RPBE on r²SCAN geometries predicts that an V atom occupying an Ti site in amorphous Ru50Ti50 (avg. over sites) (remark: not checked against measurements; a learned potential made the glass; only 1 site gave a value) has an E_sub (vs. bulk V and bulk Ti) of 0.46 eV.
r²SCAN+rVV10 on rescaled rev-vdW-DF2 geometries gives Ga in place of one Si atom 0.4 Å below the Sc-terminated ScSi(010) surface (axes c < a < b) (remark: the same calculation in rev-vdW-DF2 missed its lab check on pure metals; run without spin, though it may be magnetic) a substitution energy E_sub with GaH3 gas minus 3/2 H2 as the Ga reservoir and solid Si as the Si reservoir of -1.48 eV and a segregation energy ΔE_seg referenced to a like site 5.4 Å beneath the surface (negative values favour this site) of -0.26 eV.
rev-vdW-DF2 predicts that Ta substituted for a single top-layer N atom at the (100) face of TiN (Ta displaced from the lattice site after relaxation) (remark: this method missed its lab check on pure metals) has a substitution energy of Ta for N, Ta from solid Ta, N returned to gaseous NH3 minus 3/2 H2 of 5.77 eV and a segregation energy ΔE_seg referenced to a like site 4.3 Å beneath the surface (negative values favour this site) of -5.65 eV.
RPBE on r²SCAN geometries gives Zn-for-Ru substitution in amorphous Ru50Zr50 (avg. over sites) (remark: not checked against measurements; a learned potential made the glass) an E_sub (vs. bulk Zn and bulk Ru) of 0.05 eV.
DFT (r2SCAN) predicts that In-for-Ta substitution in amorphous Ta50C25N25 (avg. over sites) (remark: not checked against measurements; a learned potential made the glass) has an E_sub (vs. bulk In and bulk Ta) of 3.15 eV.
PBEsol on r²SCAN geometries gives an V atom occupying an Ta site in amorphous Ta50Si20N30 (avg. over sites) (remark: not checked against measurements; a learned potential made the glass) an E_sub (vs. bulk V and bulk Ta) of 0.19 eV.
r²SCAN+rVV10 on rescaled rev-vdW-DF2 geometries predicts that ferromagnetic Ni(100) with one Ni atom at a depth of 1.7 Å replaced by Ag (remark: the same calculation in rev-vdW-DF2 missed its lab check on pure metals) has a formation energy of substitutional Ag on the Ni site, referenced to solid Ag and ferromagnetic solid Ni of 1.39 eV and a segregation energy ΔE_seg referenced to a like site 5.2 Å beneath the surface (negative values favour this site) of 0.11 eV.
BEEF-vdW on rescaled rev-vdW-DF2 geometries predicts that one Ir-for-Si substitution 0.4 Å deep in TaSi2(10-12) with Si termination (remark: the same calculation in rev-vdW-DF2 missed its lab check on pure metals) has an E_sub (Ir replacing Si, solid Ir and Si as references) of 0.83 eV and a segregation energy ΔE_seg referenced to a like site 4.2 Å beneath the surface (negative values favour this site) of -0.43 eV.
RPBE on rescaled rev-vdW-DF2 geometries gives a single Pd-for-Rh substitution 0.5 Å deep in Si-terminated RhSi(011) (MnP prototype) (axis convention b < a < c) (remark: the same calculation in rev-vdW-DF2 missed its lab check on pure metals) an E_sub (Pd replacing Rh, solid Pd and Rh as references) of 0.23 eV and a segregation energy ΔE_seg referenced to a like site 3.3 Å beneath the surface (negative values favour this site) of -0.19 eV.
rev-vdW-DF2 predicts that substitutional Ir replacing one Si atom at a depth of 2.7 Å beneath the Si-terminated hexagonal MoSi2(10-11) surface (remark: this method missed its lab check on pure metals) has an E_sub (Ir replacing Si, solid Ir and Si as references) of 1.18 eV and a segregation energy ΔE_seg referenced to a like site 4.5 Å beneath the surface (negative values favour this site) of -0.58 eV.
RPBE on rescaled rev-vdW-DF2 geometries gives the Co/Si-terminated CoSi2(110) slab with Zr substituted for one of its top-layer Si atoms (remark: the same calculation in rev-vdW-DF2 missed its lab check on pure metals) an E_sub (Zr replacing Si, solid Zr and Si as references) of -0.23 eV and a segregation energy ΔE_seg referenced to a like site 3.8 Å beneath the surface (negative values favour this site) of -0.65 eV.
BEEF-vdW on rescaled rev-vdW-DF2 geometries predicts that Al/Co-terminated CoAl(110) with one Co atom 0.2 Å below the surface replaced by Rh (remark: the same calculation in rev-vdW-DF2 missed its lab check on pure metals) has a formation energy of substitutional Rh on the Co site, referenced to solid Rh and ferromagnetic solid Co of -1.17 eV and a segregation energy ΔE_seg referenced to a like site 4.1 Å beneath the surface (negative values favour this site) of -0.39 eV.
BEEF-vdW on rescaled rev-vdW-DF2 geometries gives Co substituting for one Ru atom in the first layer of the Ru(10-10) surface (remark: the same calculation in rev-vdW-DF2 missed its lab check on pure metals; its moment differs between functionals, so its structure may too) a substitution energy relative to bulk Ru and ferromagnetic bulk Co of -0.08 eV.
r²SCAN+rVV10 on rescaled rev-vdW-DF2 geometries predicts that Ir_Zr in ZrSi2(021) (Si-terminated, site depth 4.6 Å) (c shortest, b longest axis (c < a < b)) (remark: the same calculation in rev-vdW-DF2 missed its lab check on pure metals) has an E_sub (Ir replacing Zr, solid Ir and Zr as references) of 2.99 eV.
rev-vdW-DF2 predicts that a substitutional Rh impurity at a lattice site 2.2 Å beneath the (110) surface of Nb (remark: this method missed its lab check on pure metals) has an E_sub (Rh replacing Nb, solid Rh and Nb as references) of -0.86 eV and a segregation energy ΔE_seg referenced to a like site 4.6 Å beneath the surface (negative values favour this site) of 0.49 eV.
BEEF-vdW on rescaled rev-vdW-DF2 geometries gives H-doped stepped Rh(211) (one dopant atom on the Rh site 2.2 Å below the surface) (H at the side of the vacancy, vacancy formation included) (remark: the same calculation in rev-vdW-DF2 missed its lab check on pure metals) a defect formation energy of substitutional H at Rh site, referenced to gaseous ½ H2 and elemental solid Rh of 1.10 eV and a segregation energy ΔE_seg referenced to a like site 4.5 Å beneath the surface (negative values favour this site) of -0.78 eV.
RPBE on rescaled rev-vdW-DF2 geometries predicts that Rh_Ta in Al3Ta(110) (Al-terminated, site depth 4.0 Å) (remark: the same calculation in rev-vdW-DF2 missed its lab check on pure metals) has an E_sub (Rh replacing Ta, solid Rh and Ta as references) of -0.47 eV.
RPBE on rescaled rev-vdW-DF2 geometries predicts that Rh in place of one Si atom 3.5 Å below the Ni-terminated δ-Ni2Si(100) surface (axes b < a < c) (remark: the same calculation in rev-vdW-DF2 missed its lab check on pure metals; the clean slab may be magnetic) has an E_sub (Rh replacing Si, solid Rh and Si as references) of 2.37 eV.
DFT (r2SCAN) gives Ti-for-W substitution in amorphous W64B20N16 (avg. over sites) (remark: not checked against measurements; a learned potential made the glass) an E_sub (vs. bulk Ti and bulk W) of -1.27 eV.
RPBE on rescaled rev-vdW-DF2 geometries predicts that Si/Ti-terminated TiSi(210) with one Ti atom 0.4 Å below the surface replaced by In (axes b < c < a) (remark: the same calculation in rev-vdW-DF2 missed its lab check on pure metals) has a substitution energy E_sub with InH3 gas minus 3/2 H2 as the In reservoir and solid Ti as the Ti reservoir of -0.07 eV and a segregation energy ΔE_seg referenced to a like site 5.1 Å beneath the surface (negative values favour this site) of -2.38 eV.
RPBE on rescaled rev-vdW-DF2 geometries predicts that substitutional Zr on the Ta site 3.7 Å below the N-terminated ε-TaN(10-11) surface (remark: the same calculation in rev-vdW-DF2 missed its lab check on pure metals) has an E_sub (Zr replacing Ta, solid Zr and Ta as references) of -1.08 eV.
r²SCAN+rVV10 on rescaled rev-vdW-DF2 geometries gives Sc replacing one Si atom in the outermost atomic layer of the Si-terminated (112) surface of tetragonal WSi2 (remark: the same calculation in rev-vdW-DF2 missed its lab check on pure metals) an E_sub (Sc replacing Si, solid Sc and Si as references) of -1.21 eV and a segregation energy ΔE_seg referenced to a like site 4.4 Å beneath the surface (negative values favour this site) of -2.29 eV.
PBEsol on r²SCAN geometries predicts that Pt-for-Ti substitution in amorphous Ti35Al15N50 (avg. over sites) (remark: not checked against measurements; a learned potential made the glass) has an E_sub (vs. bulk Pt and bulk Ti) of 3.31 eV.
r²SCAN+rVV10 on rescaled rev-vdW-DF2 geometries gives Ir substituting for one Al atom at a depth of 2.2 Å in Al/Rh-terminated RhAl(110) (remark: the same calculation in rev-vdW-DF2 missed its lab check on pure metals) an E_sub (Ir replacing Al, solid Ir and Al as references) of 3.73 eV and a segregation energy ΔE_seg referenced to a like site 4.3 Å beneath the surface (negative values favour this site) of -0.24 eV.
r²SCAN+rVV10 on rescaled rev-vdW-DF2 geometries predicts that a substitutional Ga impurity at a lattice site 4.5 Å beneath the (0001) surface of Ti (remark: the same calculation in rev-vdW-DF2 missed its lab check on pure metals; magnetic, but relaxed without spin) has a substitution energy E_sub with GaH3 gas minus 3/2 H2 as the Ga reservoir and solid Ti as the Ti reservoir of -2.86 eV.
RPBE on rescaled rev-vdW-DF2 geometries predicts that Sc in place of one Ru atom 0.2 Å below the Ru/Si-terminated CsCl-type RuSi(110) surface (remark: the same calculation in rev-vdW-DF2 missed its lab check on pure metals) has an E_sub (Sc replacing Ru, solid Sc and Ru as references) of -0.69 eV and a segregation energy ΔE_seg referenced to a like site 4.2 Å beneath the surface (negative values favour this site) of -2.10 eV.
RPBE on rescaled rev-vdW-DF2 geometries gives Hf substituting for one Ni atom at a depth of 5.0 Å in Ni/Si-terminated NiSi(010) (axis convention b < a < c) (remark: the same calculation in rev-vdW-DF2 missed its lab check on pure metals) a formation energy of substitutional Hf on the Ni site, referenced to solid Hf and ferromagnetic solid Ni of 2.08 eV.
DFT (r2SCAN) gives Li-for-Ti substitution in amorphous Ti42Si8N50 (avg. over sites) (remark: not checked against measurements; a learned potential made the glass) an E_sub (vs. bulk Li and bulk Ti) of 0.95 eV.
rev-vdW-DF2 gives Mg in place of one Mo atom in the top plane of the Mo(111) surface (remark: this method missed its lab check on pure metals) an E_sub (Mg replacing Mo, solid Mg and Mo as references) of -1.03 eV and a segregation energy ΔE_seg referenced to a like site 5.2 Å beneath the surface (negative values favour this site) of -2.31 eV.
r²SCAN+rVV10 on rescaled rev-vdW-DF2 geometries gives one Ga atom filling a single Al vacancy in the top atomic layer of the Al-terminated (100) facet of NiAl (remark: the same calculation in rev-vdW-DF2 missed its lab check on pure metals; the clean slab may be magnetic) a substitution energy E_sub with GaH3 gas minus 3/2 H2 as the Ga reservoir and solid Al as the Al reservoir of -1.36 eV.
PBEsol on r²SCAN geometries gives Na-for-Ru substitution in amorphous Ru70Ta30 (avg. over sites) (remark: not checked against measurements; a learned potential made the glass) an E_sub (vs. bulk Na and bulk Ru) of 2.87 eV.
RPBE on r²SCAN geometries gives Bi-for-Ta substitution in amorphous Ta50N32O18 (avg. over sites) (remark: not checked against measurements; a learned potential made the glass) an E_sub (vs. bulk Bi and bulk Ta) of 3.68 eV.